{"compound": "Si(100)-(2×1), with one Cl on each dimer atom, after replacing 0.8 Cl per nm² by F", "system": "reaction Cl(surface) + 1/2 F2(g) → F(surface) + 1/2 Cl2(g), 1.18 nm² cell", "method": "r2SCAN+rVV10", "remark": "this method missed its lab check on metals", "mean energy change of the reaction on going from zero to this coverage [eV]": -2.03}